Calculations on B2 TlBr with r2SCAN yield an isotropic Poisson's ratio of 0.318, an elastic constant C11 of 42.4 GPa and an elastic constant C33 of 42.4 GPa. When TlBr (Pm-3m) is measured, the Poisson's ratio is 0.33 and the C11 is 37.6 GPa (cubic, single crystal, 298 K).
With r2SCAN, we obtain for hP12-WB2 (space group P63/mmc) an isotropic Poisson's ratio of 0.214, an elastic constant C11 of 622 GPa, an elastic constant C12 of 147 GPa, an elastic constant C13 of 199 GPa, an elastic constant C33 of 723 GPa and an elastic constant C66 of 237 GPa.
Calculations on TiBe12 (space group I4/mmm) with r2SCAN yield an isotropic Poisson's ratio of 0.0941, an elastic constant C11 of 371 GPa, an elastic constant C12 of -4.0 GPa, an elastic constant C13 of 31.0 GPa, an elastic constant C33 of 307 GPa and an elastic constant C44 of 137 GPa. When TiBe12 (I4/mmm) is measured, the Poisson's ratio is 0.099 (D2b).
With r2SCAN, we obtain for chalcopyrite ZnGeAs$_2$ an isotropic Poisson's ratio of 0.241, an elastic constant C11 of 111 GPa, an elastic constant C12 of 49.5 GPa, an elastic constant C13 of 50.6 GPa, an elastic constant C44 of 57.0 GPa and an elastic constant C66 of 55.8 GPa.
With r2SCAN, we obtain for barite-type BaCrO$_4$ an isotropic Poisson's ratio of 0.386, an elastic constant C12 of 46.7 GPa, an elastic constant C13 of 39.0 GPa, an elastic constant C33 of 106 GPa and an elastic constant C66 of 18.2 GPa.
With r2SCAN, we obtain for CsCl-type TlCl an isotropic Poisson's ratio of 0.325, an elastic constant C11 of 47.4 GPa, an elastic constant C12 of 18.7 GPa, an elastic constant C13 of 18.7 GPa and an elastic constant C33 of 47.4 GPa. Experimentally, it has a Poisson's ratio of 0.33, a C11 of 40.1 GPa (single crystal) and a C12 of 15.5 GPa (single crystal).